crystal & system & functional & remark & ⁶⁷Zn quadrupolar coupling constant C_Q [MHz] & asymmetry parameter η of the electric field gradient tensor \\
\hline
low-density a-InGaZnO4 (ρ = 4.75 g/cm³) & Zn atom (bonded to 5 O; 2.93 Å from the defect) at interstitial H (charge -1; as a hydroxyl; nearest metals Zn at 2.4 Å, In at 2.5 Å, Zn at 2.5 Å, Zn at 2.9 Å and Ga at 3.1 Å) & r2SCAN & such values missed their lab check; a learned potential made the glass; metals trap two of the electrons, and in HSE06 such forms are almost never as stable as charge +1 & -21.7 & 0.67 \\